Relaxed structures from a DFT study of HfCp(NMe2)3 adsorbed on bare β-Si3N4(0001)

They can include metastable forms and reference structures, such as a clean host or a free molecule. Learned potentials proposed many of the starting structures, and made any amorphous part.

A slab (C11H41HfN63Si45), relaxed in r2SCAN+rVV10 with the first 60 atoms held:
161
Lattice="13.1581 0 0 -6.5791 11.3953 0 0 0 31" pbc="T T F"
H 10.907 0.976 5
H 6.859 1.361 5
H 1.971 1.461 5
H 4.328 4.775 5
H 0.28 5.159 5
H 8.55 5.26 5
H -2.251 8.573 5
H 6.859 8.957 5
H 1.971 9.058 5
H 4.546 1.866 5.36
H -0.657 2.727 5.36
H 9.268 3.005 5.359
H -2.033 5.664 5.36
H 5.922 6.525 5.36
H 2.689 6.803 5.359
H 4.546 9.463 5.36
H -0.657 10.323 5.36
H -3.89 10.602 5.359
N 8.772 0 6.197
Si 10.487 0.212 6.197
Si 7.731 1.379 6.197
Si 1.52 2.207 6.197
N -0.203 2.392 6.197
N 4.609 2.426 6.197
N 8.752 2.779 6.197
N 2.193 3.798 6.197
Si 3.908 4.011 6.197
Si 1.152 5.177 6.197
Si 8.099 6.006 6.197
N -1.97 6.225 6.197
N 6.376 6.191 6.197
N 2.173 6.577 6.197
N -4.386 7.597 6.197
Si -2.672 7.809 6.197
Si 7.731 8.975 6.197
Si 1.52 9.804 6.197
N -0.203 9.989 6.197
N 4.609 10.023 6.197
N -4.406 10.375 6.197
N 4.386 0 7.649
N 10.985 1.02 7.649
N 1.97 1.372 7.649
N 6.782 1.406 7.649
Si 5.059 1.591 7.649
Si -1.152 2.42 7.649
Si 9.251 3.586 7.649
N -2.193 3.799 7.649
N 4.406 4.818 7.649
N 0.203 5.205 7.649
N 8.549 5.171 7.649
Si -1.52 5.389 7.649
Si 5.427 6.218 7.649
Si 2.672 7.384 7.649
N 4.386 7.597 7.649
N -2.173 8.617 7.649
N 1.97 8.969 7.649
N 6.782 9.003 7.649
Si 5.059 9.188 7.649
Si -1.152 10.017 7.649
Si -3.908 11.183 7.649
Si 10.489 0.191 9.06
Si 7.721 1.381 9.109
Si 1.492 2.222 9.067
N -0.241 2.377 9.116
N 4.646 2.424 9.104
N 8.706 2.818 9.135
N 2.19 3.808 9.109
Si 3.926 3.995 9.101
Si 1.163 5.198 9.069
Si 8.096 6.005 9.114
N -1.94 6.208 9.113
N 6.378 6.173 9.107
N 2.163 6.61 9.103
N -4.367 7.596 9.118
Si -2.648 7.79 9.066
Si 7.761 8.995 9.062
Si 1.493 9.808 9.055
N -0.229 9.962 9.106
N 4.66 10.023 9.111
N -4.421 10.422 9.117
N 2.193 11.389 9.091
N 10.887 1.044 10.533
N 2.022 1.46 10.536
N 4.338 4.862 10.525
N 0.216 5.116 10.537
N -2.255 8.678 10.512
N 6.828 8.908 10.53
N 2.056 9.014 10.498
N 4.378 0.034 10.634
N 6.787 1.24 10.554
Si 5.078 1.631 10.634
Si -1.186 2.416 10.636
N 8.543 5.242 10.623
Si -1.516 5.38 10.63
Si 5.425 6.19 10.564
Si 2.686 7.388 10.611
N 4.419 7.593 10.597
Si 5.105 9.18 10.617
Si -1.163 10.049 10.622
Si -3.914 11.238 10.636
Si 9.142 3.59 10.664
N 10.893 3.791 10.662
Si 1.371 9.922 11.735
Si 3.881 11.331 11.731
Si 1.336 2.41 11.761
Si 1.395 5.239 11.767
Si -2.713 7.64 11.753
Si -5.184 9.098 11.755
Si 7.682 1.341 12.025
N -0.251 2.381 12.033
N 4.837 2.56 12.001
Si 4.037 4.004 12.033
N -1.926 6.27 12.001
N 2.145 6.638 12.01
N -0.209 9.943 12.013
N 4.704 9.989 12.037
N -4.422 10.473 12.049
N 8.392 2.872 12.067
Si 8.106 6.029 12.096
N 6.377 6.096 12.084
N 2.232 11.355 12.13
N 2.21 3.799 12.221
N -4.376 7.663 12.226
H 10.434 4.163 12.726
H 4.723 7.2 12.842
C 5.343 6.374 13.185
H 4.919 1.173 13.521
C 4.49 5.12 13.454
N 8.756 5.227 13.617
N 7.027 1.266 13.745
C 10 4.376 13.685
H 3.559 5.503 13.891
Hf 7.256 3.521 13.951
H -0.884 11.036 13.993
C 5.692 0.722 14.135
H 9.78 3.413 14.157
H -2.411 4.895 14.28
H 9.016 0.97 14.508
C 5.91 6.652 14.543
H 1.419 10.914 14.492
C 5.273 4.405 14.562
H -3.255 6.717 14.59
C 8.003 0.598 14.655
C 8.93 6.238 14.708
H 8.162 6.995 14.676
H 6.287 7.624 14.837
H 4.654 3.715 15.14
H 5.523 0.953 15.19
C 5.843 5.551 15.315
H 7.704 0.796 15.681
H 8.88 5.735 15.673
N 7.859 3.294 15.899
H 9.954 3.624 16.047
H 6.195 5.5 16.339
H 5.846 2.784 16.381
C 9.113 3.271 16.633
C 6.819 2.902 16.849
H 9.346 2.254 16.983
H 7.072 1.95 17.337
H 9.042 3.904 17.529
H 6.717 3.65 17.648

A slab (C11H41HfN63Si45), relaxed in r2SCAN+rVV10 with the first 60 atoms held:
161
Lattice="13.1581 0 0 -6.5791 11.3953 0 0 0 31" pbc="T T F"
H 10.907 0.976 5
H 6.859 1.361 5
H 1.971 1.461 5
H 4.328 4.775 5
H 0.28 5.159 5
H 8.55 5.26 5
H -2.251 8.573 5
H 6.859 8.957 5
H 1.971 9.058 5
H 4.546 1.866 5.36
H -0.657 2.727 5.36
H 9.268 3.005 5.359
H -2.033 5.664 5.36
H 5.922 6.525 5.36
H 2.689 6.803 5.359
H 4.546 9.463 5.36
H -0.657 10.323 5.36
H -3.89 10.602 5.359
N 8.772 0 6.197
Si 10.487 0.212 6.197
Si 7.731 1.379 6.197
Si 1.52 2.207 6.197
N -0.203 2.392 6.197
N 4.609 2.426 6.197
N 8.752 2.779 6.197
N 2.193 3.798 6.197
Si 3.908 4.011 6.197
Si 1.152 5.177 6.197
Si 8.099 6.006 6.197
N -1.97 6.225 6.197
N 6.376 6.191 6.197
N 2.173 6.577 6.197
N -4.386 7.597 6.197
Si -2.672 7.809 6.197
Si 7.731 8.975 6.197
Si 1.52 9.804 6.197
N -0.203 9.989 6.197
N 4.609 10.023 6.197
N -4.406 10.375 6.197
N 4.386 0 7.649
N 10.985 1.02 7.649
N 1.97 1.372 7.649
N 6.782 1.406 7.649
Si 5.059 1.591 7.649
Si -1.152 2.42 7.649
Si 9.251 3.586 7.649
N -2.193 3.799 7.649
N 4.406 4.818 7.649
N 0.203 5.205 7.649
N 8.549 5.171 7.649
Si -1.52 5.389 7.649
Si 5.427 6.218 7.649
Si 2.672 7.384 7.649
N 4.386 7.597 7.649
N -2.173 8.617 7.649
N 1.97 8.969 7.649
N 6.782 9.003 7.649
Si 5.059 9.188 7.649
Si -1.152 10.017 7.649
Si -3.908 11.183 7.649
Si 10.491 0.178 9.06
Si 7.728 1.377 9.097
Si 1.489 2.218 9.064
N -0.241 2.357 9.118
N 4.658 2.448 9.131
N 8.718 2.803 9.123
N 2.18 3.801 9.092
Si 3.906 4.012 9.099
Si 1.159 5.192 9.058
Si 8.097 6.001 9.105
N 6.37 6.149 9.12
N -1.937 6.216 9.105
N 2.16 6.603 9.094
N -4.369 7.599 9.104
Si -2.651 7.796 9.066
Si 7.763 8.994 9.062
Si 1.494 9.801 9.058
N -0.231 9.972 9.108
N 4.657 10.007 9.121
N -4.408 10.424 9.122
N 2.192 11.382 9.094
N 10.884 1.029 10.532
N 6.793 1.246 10.543
N 2.035 1.459 10.535
N 4.25 4.899 10.523
N 0.183 5.071 10.499
N -2.264 8.701 10.513
N 6.83 8.896 10.529
N 2.083 9 10.49
Si -1.188 2.394 10.639
Si 9.17 3.586 10.637
N 8.671 5.247 10.557
Si -1.541 5.372 10.617
Si 5.462 6.134 10.644
Si 2.696 7.359 10.603
Si 5.107 9.15 10.633
Si -1.156 10.066 10.629
Si -3.901 11.236 10.644
N 4.396 0.094 10.699
Si 5.117 1.71 10.675
N 10.908 3.768 10.672
N 4.435 7.557 10.662
Si 1.325 5.217 11.732
Si -2.721 7.629 11.738
Si 1.397 9.9 11.731
Si 3.91 11.318 11.741
Si 1.304 2.372 11.753
Si -5.179 9.081 11.751
Si 7.719 1.306 11.989
N -0.273 2.324 12.048
N 8.367 2.875 12.025
Si 3.948 4.122 12.04
N 6.427 5.759 12.03
Si 8.083 5.977 12.014
N -1.894 6.282 11.985
N 2.055 6.622 11.968
N -0.181 9.928 11.995
N -4.419 10.461 12.047
N 5.001 2.783 12.071
N 4.724 9.974 12.052
N 2.258 11.337 12.137
N 2.162 3.774 12.18
N -4.389 7.63 12.18
H 5.017 0.384 12.931
H 10.382 4.335 12.863
H 4.016 7.454 13.091
Hf 6.83 3.621 13.443
N 6.874 1.268 13.571
C 4.021 5.246 13.598
N 8.548 5.186 13.571
C 5.563 0.605 13.834
C 9.858 4.5 13.79
C 4.354 6.68 13.754
H 2.965 5.208 13.906
H 9.713 3.533 14.264
H -0.834 11.057 14.347
H -2.663 5.128 14.414
H 7.452 6.825 14.361
H 4.933 1.241 14.456
H 8.797 1.263 14.512
H 1.407 11.081 14.453
C 7.835 0.757 14.59
C 8.324 6.227 14.617
C 4.79 4.605 14.692
H -3.966 6.885 14.675
C 5.069 6.864 14.897
H 4.579 3.597 15.021
H 5.405 7.817 15.284
N 7.266 3.344 15.528
C 5.338 5.593 15.477
H 7.435 0.928 15.581
H 8.145 5.772 15.584
H 5.479 2.214 15.902
H 9.202 4.148 15.96
C 6.284 2.728 16.418
C 8.391 3.6 16.414
H 5.883 5.436 16.398
H 8.812 2.656 16.799
H 6.755 1.976 17.068
H 5.831 3.464 17.101
H 8.067 4.171 17.301

A slab (C11H41HfN63Si45), relaxed in r2SCAN+rVV10 with the first 60 atoms held:
161
Lattice="13.1581 0 0 -6.5791 11.3953 0 0 0 31" pbc="T T F"
H 10.907 0.976 5
H 6.859 1.361 5
H 1.971 1.461 5
H 4.328 4.775 5
H 0.28 5.159 5
H 8.55 5.26 5
H -2.251 8.573 5
H 6.859 8.957 5
H 1.971 9.058 5
H 4.546 1.866 5.36
H -0.657 2.727 5.36
H 9.268 3.005 5.359
H -2.033 5.664 5.36
H 5.922 6.525 5.36
H 2.689 6.803 5.359
H 4.546 9.463 5.36
H -0.657 10.323 5.36
H -3.89 10.602 5.359
N 8.772 0 6.197
Si 10.487 0.212 6.197
Si 7.731 1.379 6.197
Si 1.52 2.207 6.197
N -0.203 2.392 6.197
N 4.609 2.426 6.197
N 8.752 2.779 6.197
N 2.193 3.798 6.197
Si 3.908 4.011 6.197
Si 1.152 5.177 6.197
Si 8.099 6.006 6.197
N -1.97 6.225 6.197
N 6.376 6.191 6.197
N 2.173 6.577 6.197
N -4.386 7.597 6.197
Si -2.672 7.809 6.197
Si 7.731 8.975 6.197
Si 1.52 9.804 6.197
N -0.203 9.989 6.197
N 4.609 10.023 6.197
N -4.406 10.375 6.197
N 4.386 0 7.649
N 10.985 1.02 7.649
N 1.97 1.372 7.649
N 6.782 1.406 7.649
Si 5.059 1.591 7.649
Si -1.152 2.42 7.649
Si 9.251 3.586 7.649
N -2.193 3.799 7.649
N 4.406 4.818 7.649
N 0.203 5.205 7.649
N 8.549 5.171 7.649
Si -1.52 5.389 7.649
Si 5.427 6.218 7.649
Si 2.672 7.384 7.649
N 4.386 7.597 7.649
N -2.173 8.617 7.649
N 1.97 8.969 7.649
N 6.782 9.003 7.649
Si 5.059 9.188 7.649
Si -1.152 10.017 7.649
Si -3.908 11.183 7.649
N 8.772 0 9.099
Si 10.495 0.191 9.064
Si 7.743 1.395 9.065
Si 1.5 2.196 9.128
N -0.235 2.36 9.106
N 4.651 2.416 9.107
N 8.73 2.821 9.113
N 2.195 3.788 9.137
Si 3.921 3.992 9.122
Si 1.174 5.188 9.106
Si 8.059 6.006 9.063
N -1.954 6.213 9.111
N 6.35 6.177 9.11
N 2.156 6.614 9.098
N -4.387 7.599 9.147
Si -2.663 7.784 9.055
Si 7.742 9.009 9.067
Si 1.499 9.805 9.066
N -0.227 9.948 9.11
N 4.655 10.024 9.11
N -4.4 10.397 9.107
N 10.867 1.051 10.528
N 6.815 1.294 10.527
N 8.6 5.232 10.54
Si -1.467 5.329 10.542
N -2.201 8.596 10.531
N 6.793 8.934 10.53
N 2.041 9.05 10.529
N 2 1.388 10.599
Si 5.069 1.606 10.633
Si -1.148 2.4 10.627
Si 9.231 3.591 10.631
N 10.945 3.799 10.631
N 4.347 4.838 10.58
N 0.217 5.139 10.553
Si 5.369 6.217 10.607
Si 2.644 7.379 10.627
N 4.367 7.614 10.589
Si 5.052 9.183 10.627
Si -1.142 10.02 10.631
Si -3.89 11.205 10.613
N -2.178 11.386 10.602
Si 7.929 1.46 11.781
Si 7.883 6.135 11.76
Si -2.787 7.671 11.773
Si 7.906 9.024 11.78
Si 1.344 9.934 11.785
Si 3.869 11.387 11.776
Si 1.389 2.204 12.027
N -0.241 2.308 11.986
N 4.741 2.464 11.996
N 8.72 2.835 12.05
Si 3.991 3.922 12.029
Si 1.185 5.267 12.014
N -1.976 6.246 11.985
N 6.32 6.26 12.014
N 2.074 6.647 11.982
N 4.66 10.017 12.044
N -4.296 10.286 11.995
N -0.24 9.946 12.053
N 2.223 3.779 12.246
N 8.767 0.001 12.258
N 8.744 7.563 12.292
H -2.181 5.638 12.77
H 3.19 0.098 13.481
H 3.442 6.495 13.538
C 0.41 5.123 13.716
N 1.741 1.629 13.753
H 3.877 1.662 13.801
N 4.281 4.546 13.752
H -0.769 3.256 13.86
H 6.384 4.605 13.875
H 5.155 6.465 13.963
H -5.817 11.172 14.039
C 3.048 1.001 14.078
H -0.296 1.193 14.091
H 5.694 3.001 14.113
C 4.192 5.987 14.143
C 5.557 4.056 14.329
C 0.679 0.812 14.378
C -0.235 4.036 14.381
Hf 2.227 3.697 14.584
H 1.633 6.77 14.557
C 1.051 5.881 14.74
H 3.058 0.744 15.134
H 3.96 6.051 15.214
H 5.557 4.241 15.404
H 0.801 0.843 15.465
H 4.751 2.126 15.722
C 0.025 4.12 15.765
C 0.835 5.261 15.989
N 2.964 3.053 16.426
H -0.332 3.427 16.514
C 4.216 2.328 16.642
H 1.21 5.613 16.939
H 4.026 1.367 17.14
H 4.882 2.901 17.301
H 1.409 3.664 17.749
C 2.377 3.182 17.758
H 2.252 2.19 18.215
H 3.039 3.753 18.423
